Calculated properties

Compound & Space group & Case & Method & Remark & Result & expt. \\
\hline
L21 TiFe$_{2}$Ge & - & keeping the TiFe$_{2}$Si lattice & DFT-LDA & - & largest spin moment on one atom 0.000 μB & - \\
tetragonal lanthanum titanium indium carbide LaTi$_{2}$InC & P4/mmm, #123 & - & r2SCAN+SOC & - & largest spin moment on one atom 0.759 μB; largest orbital moment on one atom, in size 0.017 μB & - \\
ilmenite NiTiO$_{3}$ & - & - & PBEsol+U & not the ground state & largest spin moment on one atom 1.796 μB & ordered moment = 2.3 μB (for Ni, neutron diffraction) \\
rhombohedral potassium ruthenium fluoride KRuF$_{6}$ & R$\bar{3}$, #148 & - & DFT-LDA & - & largest spin moment on one atom 2.059 μB & - \\